Calculated properties

dicobalt hexacarbonyl tert-butylacetylene adsorbed on hydroxylated α-Al2O3(0001), with 15.3 bridging OH per nm², coverage 0.73 per nm², intact
functional: HSE06-D3//r2SCAN+rVV10
remark: not checked against measurements
Ead (negative values indicate attraction to the surface): -1.17 eV

SiCl4 adsorbed on Cl-terminated Si(100)-(2×1) with one Cl per dimer atom, intact molecule, surface coverage 0.85 nm^-2
functional: HSE06-D3//r2SCAN+rVV10
remark: not checked against measurements
Ead (negative values indicate attraction to the surface): -0.36 eV

HCHO on the bare molybdenum (110) surface, intact molecule, surface coverage 0.89 nm^-2
functional: rev-vdW-DF2
remark: the same calculation in r2SCAN+rVV10 missed its lab check
Ead (negative values indicate attraction to the surface): -2.40 eV

octafluorocyclobutane adsorbed on bare Cu2O(111), intact molecule, surface coverage 0.81 nm^-2
functional: rev-vdW-DF2//r2SCAN+rVV10
remark: not checked against measurements; the surface is metastable, as it has a lower form
Ead (negative values indicate attraction to the surface): -0.28 eV

SiCl4 adsorbed on α-quartz SiO2(10-10) with 7.6 vicinal silanols per nm², intact molecule, surface coverage 0.76 nm^-2
functional: rev-vdW-DF2//r2SCAN+rVV10
remark: the same calculation in r2SCAN+rVV10 missed its lab check
Ead (negative values indicate attraction to the surface): -0.31 eV

C2H2 adsorbed on bare cubic TaN(100), distorted, coverage 0.65 per nm², intact
functional: vdW-DF2
remark: the same calculation in r2SCAN+rVV10 missed its lab check; the clean slab has a lower form in this method; the thin slab distorts; the surface is metastable, as it has a lower form; a bond of the surface opens
Ead (negative values indicate attraction to the surface): -1.82 eV

atomic iodine adsorbed on Ti5Si3(0001) exposing both Si and Ti atoms
functional: optB88-vdW//rev-vdW-DF2
remark: the same calculation in rev-vdW-DF2 missed its lab check; the program warned about an electronic state
adsorption energy, with more negative values meaning stronger binding: -4.04 eV
E_f (vs. HI(g), H2(g)): -2.96 eV

adsorption structure of SiH2I2 on bare, non-hydroxylated β-Ga2O3(010), intact molecule, surface coverage 0.73 nm^-2
functional: RPBE-D3//r2SCAN+rVV10
remark: not checked against measurements; partly dissociated, with a bond stretched by over 18%; the surface is metastable, as it has a lower form; at best metastable, as a reacted form is lower in r2SCAN+rVV10
Ead (negative values indicate attraction to the surface): -1.41 eV

Mo(NtBu)2(NMe2)2 adsorbed on hydroxylated monoclinic ZrO2(-111), with 4.5 bridging OH per nm², coverage 0.56 per nm², intact
functional: r2SCAN+rVV10
remark: not checked against measurements; a bond of the surface opens
Ead (negative values indicate attraction to the surface): -2.16 eV

SiCl3CH3 adsorbed on the W(110) surface
functional: rev-vdW-DF2
remark: this method missed its lab check
adsorption energy, with more negative values meaning stronger binding: -0.64 eV
formation energy relative to CH4(g), SiH4(g), HCl(g) and H2(g): -3.02 eV

Al(CH2CHCH2)(N(CH3)2)2 on an IrAl(110) surface with Al and Ir atoms in its terminating layer
functional: r2SCAN+rVV10//rev-vdW-DF2
remark: the same calculation in rev-vdW-DF2 missed its lab check
adsorption energy, with more negative values meaning stronger binding: -3.92 eV
ΔE_form (ref. Al(s), CH4(g), NH3(g), H2(g)): 3.65 eV

AlMe3 adsorbed on a free monolayer of MoS2, coverage 0.72 per nm², intact
functional: ωB97M-V//r2SCAN+rVV10
remark: not checked against measurements; counts from the monomer, though the vapour can be largely dimers
Ead (negative values indicate attraction to the surface): -0.61 eV

SiH4/diamond(100)-(2×1) with one H on every dimer atom, intact molecule, surface coverage 0.99 nm^-2
functional: CCSD(T)-corrected RPA+rSE//r2SCAN+rVV10
remark: not checked against measurements
Ead (negative values indicate attraction to the surface): -0.15 eV

SiCl4 adsorbed on GaN(0001), with three Cl for every four top Ga atoms, coverage 0.95 per nm², intact
functional: r2SCAN+rVV10
remark: not checked against measurements; the slab has an unscreened polarization field; a bond of the surface opens
Ead (negative values indicate attraction to the surface): -0.35 eV

SiCl4 on Si-terminated TaSi2(10-12)
functional: optB88-vdW//rev-vdW-DF2
remark: the same calculation in rev-vdW-DF2 missed its lab check
adsorption energy, with more negative values meaning stronger binding: -0.52 eV
formation energy referenced to gas-phase HCl, SiH4 and H2: -3.78 eV

AlF2I on Al-terminated Al3Ti(110)
functional: rev-vdW-DF2
remark: this method missed its lab check
adsorption energy, with more negative values meaning stronger binding: -2.28 eV
ΔE_form (ref. Al(s), HF(g), HI(g), H2(g)): -5.66 eV